a Ga dangling bond (backed by two As and one O) with added Cl near the interface of Al2O3 on Ga-terminated GaAs(001), 0.7 Å into the GaAs from interface 1, the upper cation-terminated (001) face of GaAs against Al2O3
functional: HSE06
remark: one site in one model; the site was built around H, so may be tight; a lower structure may be missing; the passivant also bonds to other atoms; not checked against measurements
passivation reaction energy E_r (products minus reactants) using Cl2 molecules as the reference, with the Fermi level halfway between the GaAs band edges: -1.67 eV
energy of passivation by HCl with release of 1/2 H2 (exothermic if negative), Fermi level at mid-gap of GaAs: -0.69 eV

nitrogen-vacancy–chlorine complex near the interface of Si3N4-capped polar Al0.25Ga0.75N, Al0.25Ga0.75N(0001) metal face/a-Si3N4 interface 1, 1.2 Å into the Si3N4
functional: HSE06
remark: one site in one model; not checked against measurements
passivation reaction energy E_r (products minus reactants) using Cl2 molecules as the reference, with the Fermi level halfway between the Al0.25Ga0.75N band edges: -1.53 eV
energy of passivation by HCl with release of 1/2 H2 (exothermic if negative), Fermi level at mid-gap of Al0.25Ga0.75N: -0.55 eV

Ge dangling bond (backed by two O and one Ge) with added Cl near the interface of GeO2 on Ge(001) (model 2), 1.2 Å deep in a-GeO2, measured from interface 1
functional: HSE06
remark: one site in one model; the site was built around H, so may be tight; a lower structure may be missing; not checked against measurements
passivation reaction energy ΔE_r (products minus reactants, Cl2 molecules as the atom reservoir, E_F at mid-gap of Ge): -1.67 eV
energy of the passivation reaction consuming HCl and liberating 1/2 H2, for a Fermi level in the middle of the Ge gap (negative values exothermic): -0.69 eV

O vacancy with added Cl near the SiO2/Si3N4 interface, 0.2 Å deep in a-Si3N4, measured from interface 1
functional: r2SCAN
remark: one site in one model; the defect moves or rebonds away from this site; not checked against measurements
energy of reaction for passivation, atoms referenced to Cl2 molecules, Fermi energy at midgap of a-Si3N4 (negative = exothermic): -1.22 eV
DFT reaction energy of HCl passivation with 1/2 H2 by-product, E_F at mid-gap in amorphous Si3N4 (negative values exothermic): -0.25 eV

Ga dangling bond with As, As, O back bonds plus an extra Cl, near the interface of Al2O3 and cation-terminated In0.5Ga0.5As(001), site in In0.5Ga0.5As, distance to interface 2 = 0.3 Å, lower (001) face terminated by cations, next to Al2O3
functional: HISS
remark: one site in one model; the site was built around H, so may be tight; a lower structure may be missing; the passivant also bonds to other atoms; not checked against measurements
passivation reaction energy E_r (products minus reactants) using Cl2 molecules as the reference, with the Fermi level halfway between the In0.5Ga0.5As band edges: -1.82 eV
energy of passivation by HCl with release of 1/2 H2 (exothermic if negative), Fermi level at mid-gap of In0.5Ga0.5As: -0.80 eV

V_O + Cl near the interface of a-HfO2 on a-InGaZnO4, 0.0 Å deep in a-HfO2, measured from interface 1
functional: HISS
remark: one site in one model; includes a wider rearrangement of the stack; a lower structure may be missing; not checked against measurements
energy of reaction for passivation, atoms referenced to Cl2 molecules, Fermi energy at midgap of a-InGaZnO4 (negative = exothermic): -1.33 eV
DFT reaction energy of HCl passivation with 1/2 H2 by-product, E_F at mid-gap in amorphous InGaZnO4 (negative values exothermic): -0.31 eV

threefold-coordinated Si site (two Si neighbors, one O neighbor) with Cl added to its dangling bond near the HfSiO4/Si(001) boundary, in the silicon layer, 0.6 Å away from interface 2 with HfSiO4, bottom (001) face
functional: HISS
remark: one site in one model; the site was built around H, so may be tight; a lower structure may be missing; not checked against measurements
passivation reaction energy ΔE_r (products minus reactants, Cl2 molecules as the atom reservoir, E_F at mid-gap of Si): -2.48 eV
energy of the passivation reaction consuming HCl and liberating 1/2 H2, for a Fermi level in the middle of the Si gap (negative values exothermic): -1.46 eV